Relaxed structures from a DFT study of SiH2I adsorbed on Ru/Si-terminated CsCl-type RuSi(110) precovered with 12.3 F per nm²

They can include metastable forms and reference structures, such as a clean host or a free molecule. Learned potentials proposed many of the starting structures, and made any amorphous part.

A slab (F12H2IRu32Si33), relaxed in rev-vdW-DF2 with the first 32 atoms held:
80
Lattice="10.1525 0 0 -3.3842 9.5719 0 0 0 22.5" pbc="T T F"
Ru 0.846 1.196 6
Si 3.384 1.196 6
Ru 5.922 1.196 6
Si 8.46 1.196 6
Si 0 3.59 6
Ru 2.538 3.59 6
Si 5.076 3.59 6
Ru 7.614 3.59 6
Ru -0.846 5.982 6
Si 1.692 5.982 6
Ru 4.23 5.982 6
Si 6.768 5.982 6
Si -1.692 8.375 6
Ru 0.846 8.375 6
Si 3.384 8.375 6
Ru 5.922 8.375 6
Si 0 0 8.072
Ru 2.538 0 8.072
Si 5.076 0 8.072
Ru 7.614 0 8.072
Ru -0.846 2.393 8.072
Si 1.692 2.393 8.072
Ru 4.23 2.393 8.072
Si 6.768 2.393 8.072
Si -1.692 4.786 8.072
Ru 0.846 4.786 8.072
Si 3.384 4.786 8.072
Ru 5.922 4.786 8.072
Ru -2.538 7.179 8.072
Si 0 7.179 8.072
Ru 2.538 7.179 8.072
Si 5.076 7.179 8.072
Ru 0.806 1.26 10.027
Ru 2.55 3.621 10.013
Ru -0.826 5.972 10.047
Ru 4.239 5.965 10
Ru 5.968 8.421 10.024
Si 3.374 1.193 10.148
Ru 5.921 1.196 10.054
Si -0.03 3.602 10.125
Ru 7.63 3.612 10.141
Si 3.45 8.332 10.101
Ru 0.868 8.404 10.085
Si 5.101 3.479 10.171
Si 1.696 6.047 10.219
Si 6.738 6.074 10.182
Si -1.659 8.313 10.219
Si 8.399 1.227 10.269
Si 1.771 2.376 11.931
Ru 5.76 4.936 12.04
Ru 4.234 9.416 12.04
Ru 2.405 0.082 12.087
Ru 4.161 2.383 12.119
Ru -2.494 7.094 12.093
Ru 2.679 7.173 12.106
Ru 0.92 4.675 12.152
Ru -0.756 2.321 12.323
Si 1.649 9.517 12.29
Si -1.64 4.717 12.38
Si 6.683 9.427 12.556
Si 3.414 4.785 12.69
Si 0.849 6.61 13.525
F -0.543 7.524 13.576
F 6.186 2.618 13.775
H -0.243 1.98 13.882
F 1.531 9.312 13.949
Si 7.681 1.975 13.969
F 8.29 4.774 14.048
Si 0.666 3.447 14.094
Si 5.681 6.105 14.119
F 4.522 7.247 14.25
F 6.684 9.399 14.208
F 7.36 0.409 14.346
F 3.309 4.786 14.35
F 7.037 6.996 14.368
I 2.754 1.683 14.597
F 1.16 6.568 15.095
F 8.062 2.491 15.438
H 0.331 3.676 15.521
F 5.652 5.255 15.465

A slab (F12H2IRu32Si33), relaxed in rev-vdW-DF2 with the first 32 atoms held:
80
Lattice="10.1525 0 0 -3.3842 9.5719 0 0 0 22.5" pbc="T T F"
Ru 0.846 1.196 6
Si 3.384 1.196 6
Ru 5.922 1.196 6
Si 8.46 1.196 6
Si 0 3.59 6
Ru 2.538 3.59 6
Si 5.076 3.59 6
Ru 7.614 3.59 6
Ru -0.846 5.982 6
Si 1.692 5.982 6
Ru 4.23 5.982 6
Si 6.768 5.982 6
Si -1.692 8.375 6
Ru 0.846 8.375 6
Si 3.384 8.375 6
Ru 5.922 8.375 6
Si 0 0 8.072
Ru 2.538 0 8.072
Si 5.076 0 8.072
Ru 7.614 0 8.072
Ru -0.846 2.393 8.072
Si 1.692 2.393 8.072
Ru 4.23 2.393 8.072
Si 6.768 2.393 8.072
Si -1.692 4.786 8.072
Ru 0.846 4.786 8.072
Si 3.384 4.786 8.072
Ru 5.922 4.786 8.072
Ru -2.538 7.179 8.072
Si 0 7.179 8.072
Ru 2.538 7.179 8.072
Si 5.076 7.179 8.072
Ru 0.804 1.239 10.024
Ru 2.507 3.601 10.007
Ru 4.213 5.96 9.979
Ru 5.944 8.402 9.991
Si 3.38 1.197 10.149
Ru 5.917 1.196 10.062
Ru 7.682 3.583 10.138
Ru -0.838 5.948 10.092
Ru 0.849 8.398 10.067
Si 5.106 3.54 10.159
Si 0.007 3.596 10.165
Si 1.661 6.028 10.233
Si 6.676 6.035 10.21
Si 3.466 8.315 10.158
Si -1.646 8.353 10.171
Si 8.413 1.207 10.274
Si 1.778 2.356 11.929
Ru 2.647 7.125 12.048
Ru 2.44 0.059 12.095
Ru 4.158 2.431 12.096
Ru 5.773 4.836 12.066
Ru 7.529 7.237 12.067
Ru 4.28 9.465 12.07
Si -1.684 4.782 12.218
Si 1.726 9.527 12.18
Ru 0.965 4.68 12.258
Ru -0.712 2.248 12.389
Si 3.45 4.809 12.822
Si 6.751 9.395 12.804
Si 5.778 6.664 13.559
F 6.232 2.83 13.734
F -0.546 7.467 13.686
F 4.452 7.644 13.802
F 1.654 9.516 13.829
H -0.275 1.777 13.899
F 8.228 4.933 13.874
Si 7.715 2.172 14.027
Si 0.556 6.274 14.003
Si 0.69 3.317 14.106
F 7.361 0.639 14.438
F 1.898 7.117 14.386
F 3.481 4.823 14.473
F 6.757 9.31 14.461
I 2.821 1.618 14.56
F 6.137 6.369 15.088
F 8.045 2.777 15.472
H 0.372 3.417 15.547
F 0.087 5.854 15.479

A slab (F12H2IRu32Si33), relaxed in rev-vdW-DF2 with the first 32 atoms held:
80
Lattice="10.1525 0 0 -3.3842 9.5719 0 0 0 22.5" pbc="T T F"
Ru 0.846 1.196 6
Si 3.384 1.196 6
Ru 5.922 1.196 6
Si 8.46 1.196 6
Si 0 3.59 6
Ru 2.538 3.59 6
Si 5.076 3.59 6
Ru 7.614 3.59 6
Ru -0.846 5.982 6
Si 1.692 5.982 6
Ru 4.23 5.982 6
Si 6.768 5.982 6
Si -1.692 8.375 6
Ru 0.846 8.375 6
Si 3.384 8.375 6
Ru 5.922 8.375 6
Si 0 0 8.072
Ru 2.538 0 8.072
Si 5.076 0 8.072
Ru 7.614 0 8.072
Ru -0.846 2.393 8.072
Si 1.692 2.393 8.072
Ru 4.23 2.393 8.072
Si 6.768 2.393 8.072
Si -1.692 4.786 8.072
Ru 0.846 4.786 8.072
Si 3.384 4.786 8.072
Ru 5.922 4.786 8.072
Ru -2.538 7.179 8.072
Si 0 7.179 8.072
Ru 2.538 7.179 8.072
Si 5.076 7.179 8.072
Ru 0.797 1.245 10.028
Ru 2.507 3.612 10.011
Ru 4.202 5.971 9.987
Ru 5.938 8.415 10.003
Si 3.376 1.204 10.148
Ru 5.911 1.195 10.075
Si 0.012 3.607 10.138
Ru 7.694 3.57 10.131
Ru -0.815 5.958 10.077
Si 6.668 6.048 10.106
Ru 0.866 8.409 10.084
Si 8.43 1.201 10.223
Si 5.128 3.553 10.215
Si 1.683 6.017 10.196
Si -1.646 8.334 10.215
Si 3.452 8.322 10.255
Si 1.765 2.37 11.916
Ru 5.896 4.868 11.97
Ru 7.568 7.109 11.975
Ru 2.435 0.081 12.088
Ru 4.134 2.427 12.102
Si -1.599 4.703 12.223
Ru 2.644 7.053 12.163
Si 1.768 9.503 12.192
Ru 4.353 9.501 12.17
Ru 0.945 4.697 12.266
Ru -0.73 2.275 12.398
Si 6.738 9.369 12.707
Si 3.46 4.823 12.773
Si 4.531 7.545 13.488
F 6.217 2.909 13.73
F 5.897 6.58 13.671
F -0.618 7.467 13.663
F 8.092 4.992 13.827
F 1.624 9.516 13.838
H -0.293 1.693 13.866
Si 7.707 2.282 14.025
Si 0.449 6.252 14.006
Si 0.701 3.291 14.106
F 6.921 9.124 14.342
F 7.324 0.749 14.429
F 3.692 4.766 14.41
F 1.769 7.097 14.447
I 2.801 1.637 14.578
F 4.271 7.749 15.049
F 8.031 2.872 15.476
H 0.347 3.412 15.537
F -0.075 5.82 15.459

A slab (F12Ru32Si32), relaxed in rev-vdW-DF2 with the first 32 atoms held:
76
Lattice="10.1525 0 0 -3.3842 9.5719 0 0 0 22.5" pbc="T T F"
Ru 0.846 1.196 6
Si 3.384 1.196 6
Ru 5.922 1.196 6
Si 8.46 1.196 6
Si 0 3.59 6
Ru 2.538 3.59 6
Si 5.076 3.59 6
Ru 7.614 3.59 6
Ru -0.846 5.982 6
Si 1.692 5.982 6
Ru 4.23 5.982 6
Si 6.768 5.982 6
Si -1.692 8.375 6
Ru 0.846 8.375 6
Si 3.384 8.375 6
Ru 5.922 8.375 6
Si 0 0 8.072
Ru 2.538 0 8.072
Si 5.076 0 8.072
Ru 7.614 0 8.072
Ru -0.846 2.393 8.072
Si 1.692 2.393 8.072
Ru 4.23 2.393 8.072
Si 6.768 2.393 8.072
Si -1.692 4.786 8.072
Ru 0.846 4.786 8.072
Si 3.384 4.786 8.072
Ru 5.922 4.786 8.072
Ru -2.538 7.179 8.072
Si 0 7.179 8.072
Ru 2.538 7.179 8.072
Si 5.076 7.179 8.072
Ru 0.842 1.216 9.987
Ru 2.518 3.586 9.989
Ru -0.85 5.972 10.046
Ru 4.212 5.967 10.006
Ru 5.931 8.398 10.007
Ru 5.905 1.173 10.076
Si 0.005 3.584 10.094
Ru 7.628 3.601 10.052
Ru 0.864 8.405 10.08
Si 3.346 1.223 10.155
Si 8.429 1.198 10.208
Si 5.101 3.566 10.202
Si 1.679 6.011 10.205
Si 6.696 6.032 10.162
Si -1.662 8.36 10.204
Si 3.462 8.318 10.268
Ru 2.385 0.118 12.04
Ru 4.077 2.493 12.039
Ru 5.92 4.8 12.009
Ru 7.606 7.167 12.009
Ru -0.774 2.309 12.103
Ru 0.938 4.751 12.1
Si 1.656 2.432 12.197
Ru 2.621 7.072 12.173
Si 1.775 9.51 12.168
Ru 4.351 9.525 12.175
Si -1.498 4.641 12.307
Si 3.473 4.832 12.743
Si 6.748 9.46 12.736
Si 4.511 7.572 13.499
F 5.891 6.603 13.624
F 4.721 0.238 13.737
F 6.432 3.025 13.799
F -0.725 7.276 13.804
F 8.131 5.007 13.861
Si 7.909 2.299 13.987
Si 0.457 6.131 13.988
F 7.331 0.793 14.339
F 1.684 7.177 14.339
F 3.613 4.677 14.37
F -3.213 9.37 14.364
F 4.272 7.738 15.064
F 8.445 2.767 15.407
F 0.198 5.469 15.409
